| Formula | Symmetry | Case | Functional | Result |
|---|---|---|---|---|
| La4GePTe2 | P2/m | - | PET-OMat-S (machine-learned potential) | volume 31.7 Å³ per atom |
| TaNbC2 | P-6m2 | - | MACE-MPA-0 (machine-learned potential) | formation energy -0.44 eV per atom |
| B4N2PAs | R3m | - | PET-MAD-S 1.6 (machine-learned potential) | volume 9.2 Å³ per atom |
| LiCuSc2Se4 | I-42m | +3.6% shear strain between [100] and [001] | r²SCAN | static dielectric constant 9.0 |